Calculated properties

RhNi (R3̄m) / optB86b-vdW / calculated band gap 0.00 eV
Hg₂ZnTe₃ (C2), +0.5% uniaxial strain along [100] / DFT (PBE) / calculated band gap 0.63 eV
YInGa₂O₆ (P3̄m1) / HSE06 hybrid DFT / calculated band gap 3.57 eV
MgCuP (Pnma), +4.5% shear strain between [100] and [001] / HSE06 hybrid DFT / calculated band gap 0.53 eV
MgCdZn2O4 (Pm) / HSE06@PBE / calculated band gap 2.31 eV
Li₂PNbS₆ (R3), +2% uniaxial strain along [1-100] / GW (G₀W₀@PBE) / calculated band gap 1.37 eV
Nb2AsP (P1) / HSE06 hybrid DFT / calculated band gap 0.00 eV
ordered InGa₀.₅Al₀.₅Se₃ (Cm) / PBE0@PBE / calculated band gap 2.48 eV
w-boron nitride (P6₃mc), -2.4% uniaxial strain along [1-100] / GLLB-SC / calculated band gap 7.48 eV; vs experiment: unstrained BN (h-BN, P63/mmc): band gap = 5.9 eV (approximate)
BaHf₂O₅ (C2/m), +2.25% uniaxial strain along [010] / HSE06@PBE / calculated band gap 5.00 eV
ZnO (F-43m), +3% uniaxial strain along [111] / WC / calculated band gap 0.54 eV; vs experiment: unstrained ZnO (zinc blende, F-43m): band gap = 3.27 eV
Pt₂Ge (P6₃/mmc), at 6 GPa / revTPSS / calculated band gap 0.00 eV
CuInGeSe₄ (I4̄), -2% biaxial strain in the (001) plane / r2SCAN meta-GGA / calculated band gap 0.97 eV; vs experiment: unstrained CuInGeSe4 (tetragonal): band gap = 1.23 eV
MoO₂ (molybdenum dioxide), 2D sheet / PBE0@PBE / calculated band gap 2.40 eV
ScIn3O6 (R3), +3% biaxial strain in the (0001) plane, other dimensions held / WC / calculated band gap 1.56 eV
LiInW₂O₈ (lithium indium tungstate) (P2) / HSE06 hybrid DFT / calculated band gap 4.54 eV
GaScBN₃ (P3m1) / B3LYP / calculated band gap 3.90 eV
Lu₃AlO₆ (Pm) / HSE06@PBE / calculated band gap 3.82 eV
ScGe₂BiO₆ (Amm2) / HSE06 hybrid DFT / calculated band gap 0.00 eV
P-gold(I) bromide / HSE06@PBE / calculated band gap 2.41 eV
ordered Sn₀.₅Ge₂.₅N₄ (R3̄m), +1% uniaxial strain along [1-100] / HSE06@PBE / calculated band gap 2.09 eV
CdGe2SnO5 (P3m1), on the lattice of MgGe2SnO5 / HSE06 hybrid DFT / calculated band gap 0.00 eV
Ta3Ti2C3Si2 (R3m) / DFT (PBE) / calculated band gap 0.00 eV
PtCo2NiSi4 (Pm) / r2SCAN meta-GGA / calculated band gap 0.00 eV
tetrataenite (NiFe), at 6 GPa / DFT (PBEsol) / calculated band gap 0.00 eV
ordered TaW₀.₅Mo₀.₅P₂ (Pmm2), -1% uniaxial strain along [100] / r2SCAN meta-GGA / calculated band gap 0.00 eV
InGa2N3 (Cm), +2% biaxial strain in the (100) plane / HSE06@PBE / calculated band gap 1.41 eV
ZrWMo₂Si₄ (Pmm2) / DFT (PBE) / calculated band gap 0.00 eV
Fe₃Co (Cmmm), +3% uniaxial strain along [010], other dimensions held / DFT (PBE) / calculated band gap 0.00 eV
Rb2PbO2 (P212121) / PBE+D3(BJ) / calculated band gap 2.39 eV
CdHF (F4̄3m) / HSE06 hybrid DFT / calculated band gap 3.49 eV
Mo₃ReS₈ (Pmm2), +2% biaxial strain in the (010) plane, other dimensions held / GFN1-xTB (tight binding) (remark: doubtful: it relaxed to a cell whose proportions differ from the given one's by over 8%) / calculated band gap 0.00 eV